1. GaRhSe3, neutral Ga-site vacancy in a sheet, supercell of 20 atoms: HSE (remark: doubtful) conduction band minimum below the vacuum level 5.9 eV
2. Ga2TeSe, ultrathin sheet: vdW-DF-cx conduction band minimum below the vacuum level 3.8 eV
3. GaAl2N3, (010) film, about 14 Å thick ({110} on the underlying cubic axes): vdW-DF3-opt1 conduction band minimum below the vacuum level 3.6 eV
4. Zn2Hg3Te5 (R3m), (11-20) surface, 6.7 Å thick: GGA-PBEsol conduction band minimum below the vacuum level 4.0 eV
5. Li3Cs2I5 (C2/m), (010) surface, 4.7 Å thick: GGA-PBEsol conduction band minimum below the vacuum level 1.9 eV
6. TlCaI3 (P21/m), ultrathin sheet, 2-layer slab: vdW-DF-cx conduction band minimum below the vacuum level 2.6 eV
7. La2GeI2 (R-3m), ultrathin sheet, 2-layer slab: PBEsol+D3(BJ) conduction band minimum below the vacuum level 4.6 eV
8. Bi3SbS2Te4 (Pm), sheet, 2 layers: r2SCAN+rVV10 (remark: doubtful) conduction band minimum below the vacuum level 4.5 eV
9. In3P2As (P63mc), (10-10) surface, 10.9 Å film: r²SCAN conduction band minimum below the vacuum level 4.1 eV
10. Na2LiPSe4 (I-4), (100) surface, 14.2 Å film: HSE conduction band minimum below the vacuum level 3.7 eV
11. HgZn4STe4 (R3m), (11-20) surface, 6.4 Å film: GGA-PBEsol conduction band minimum below the vacuum level 3.7 eV
12. Al3PAs2 (Cmc21), (100) surface, 11.9 Å film: HSE conduction band minimum below the vacuum level 3.6 eV
13. Zn2Ge3O8 (C2/m), (100) surface, 9.6 Å thick: r²SCAN conduction band minimum below the vacuum level 3.4 eV
14. Ag2SrGeS4 (I222), (001) surface, 3.8 Å thick: mBEEF conduction band minimum below the vacuum level 3.7 eV
15. InSc3N4 (Pmmn), (010) surface, 11.3 Å thick: r2SCAN+D3(BJ)-ATM+SOC conduction band minimum below the vacuum level 2.9 eV
16. InTl5S4 (C2/m), ultrathin sheet, 2-layer slab: HSEsol conduction band minimum below the vacuum level 3.8 eV
17. Ag2SO3 (P21/c), (001) surface, 9.4 Å film: HSE conduction band minimum below the vacuum level 2.9 eV
18. Sr2SbBr (I41/amd), (001) surface, 10.0 Å film: r²SCAN conduction band minimum below the vacuum level 2.5 eV
19. MgHgS2 (Cm), (010) surface, 5.7 Å film: GGA-PBEsol conduction band minimum below the vacuum level 3.6 eV
20. HgCdBeTe3 (Cm), (010) surface, 4.3 Å thick: HSE conduction band minimum below the vacuum level 3.1 eV
21. IrCuS2 (P21/m), (010) surface, 12.5 Å thick: GGA-PBEsol conduction band minimum below the vacuum level 5.0 eV
22. palladium monosulfide (P42/mmc), (101) surface, 9.1 Å thick: r²SCAN conduction band minimum below the vacuum level 5.2 eV
23. Mo5S6Se4 (Cm), sheet, 1 layer: optB88-vdW conduction band minimum below the vacuum level 4.4 eV
24. Bi4S5Se (C2/m), (010) surface, 6.1 Å film: GGA-PBEsol conduction band minimum below the vacuum level 4.6 eV
25. CuLuAs2 (P4/nmm), (100) surface, 3.8 Å thick: HSE (remark: doubtful) conduction band minimum below the vacuum level 4.4 eV
26. Ga3N2P (P31m), (10-10) surface, 5.1 Å thick: GAM conduction band minimum below the vacuum level 4.4 eV
27. cadmium diiodide, ultrathin sheet: GGA-PBEsol conduction band minimum below the vacuum level 3.8 eV
28. MgBaAsF, slab model of the (100) surface, thickness t ≈ 11 Å (ordered-cell indices), Sb substitution at the outermost As sites: HISS conduction band minimum below the vacuum level 2.5 eV
29. MnCa2Br6, ultrathin sheet: GGA-PBEsol conduction band minimum below the vacuum level 4.3 eV
30. europium(III) vanadate, slab model of the (001) surface, ~11 Å thick: HSEsol conduction band minimum below the vacuum level 5.6 eV
31. Zr3SSe5 (P31m), ultrathin sheet, 1 monolayer: rev-vdW-DF2 conduction band minimum below the vacuum level 5.3 eV
32. Ga2PAs (Pca21), (100) surface, 10.2 Å film: r²SCAN conduction band minimum below the vacuum level 4.0 eV